Calculations on LuTaS4 (space group C2/c) with DFT (PBEsol) yield a Θ_D (elastic) of 294.3 K. Calculations on In3AlGa2P6 (space group C2/m) with PET-OMAD-S (machine-learned potential) yield a Θ_D (elastic) of 373.6 K. With PET-MAD-S 1.6 (machine-learned potential), we obtain for GaBAsSb (space group Pmm2) a Θ_D (elastic) of 373.9 K. With DFT (PBEsol), we obtain for Zn2HfSiO6 (space group R3) a Θ_D (elastic) of 590.9 K.